Formula; Space group; System; Theory; Remark; Result
BaPd2Au; R-3m; -; hybrid DFT (HSE06); -; theoretical band gap 0.00 eV
TaN; I41md; (110) surface, 13.3 Å film; DFT (r2SCAN); -; surface energy 3.19 J/m²
stishovite (silicon dioxide); P4_2/mnm; As_{Si}, 1/8 substitution; DFT-LDA; -; substitution energy 6.96 eV
CaLa3Te4; Cmmm; V_{Ca}^{×}, 32 atoms per supercell, pure elements as reference; MACE-MPA-0 (machine-learned potential); -; formation energy 1.46 eV
H2CoO2; P-3m1; sheet, layer count 4; DFT-LDA; -; work function 1.95 eV
MgScPt; P31m; Cd_{Mg}, 1/9 substitution; hybrid DFT (HSE06); -; substitution energy 0.29 eV
GeSb2S4; R3m; Ge_{S}^{×} (site 2 of 4), 28 atoms per supercell, pure elements as reference; PET-OMAD-S (machine-learned potential); doubtful: it includes the strain energy of another functional's geometry; formation energy 1.01 eV
WCo3Al2 (101) surface; P4/mmm; 7.9 Å thick layer; hybrid DFT (HSE06); doubtful: it includes the strain energy of another functional's geometry; surface energy 3.11 J/m²